Calculated properties

| Formula | Space group | System | Method | Remark | E_vac − E_VBM [eV] |
|---|---|---|---|---|---|
| orthorhombic AgInSe2 | - | (010) face, 17.1 Å film | HSEsol | - | 6.13 |
| In2SeSn | I-42d, no. 122 | (110) face, 4.5 Å film | WC | - | 4.72 |
| F2OPt | - | Cl-for-F substitution (Cl_F) (2-fold site) in a sheet, 1 in 16 | N12-SX | doubtful | 9.69 |
| AgAlSe4Zn2 | I-42m, no. 121 | (100) face, 5.8 Å film | r2SCAN | - | 5.91 |
| As2BaMgSr | Cmc21, no. 36 | (100) face, 6.8 Å film | HLE16 | - | 3.84 |
| 2H-CdI2 | - | nanosheet, 2 layers | PBE0@PBE | - | 7.28 |
| Ag2S5Sr2Zr | C2/m, no. 12 | (010) face, 3.9 Å film | HSE06 | - | 6.45 |
| Mg2C3 | Pnnm | (001) surface, 9.3 Å film | MS-PBEl | - | 3.50 |
| Ga4In2SeTe5 | - | neutral vacant Te site (Va_Te) (site 5 of 5) in a sheet, 36-atom cell | HSE06 | doubtful | 5.53 |
| Al4CdSSb4 | R3m, no. 160 | (11-20) face, 8.7 Å film | mBEEF | - | 5.51 |
| MoO2 | - | (111)-oriented film, about 8 Å thick | HSEsol | - | 5.99 |
| Mg2Pb3S3Se2 | R-3m, no. 166 | (11-20) face, 6.0 Å film | r2SCAN | - | 4.67 |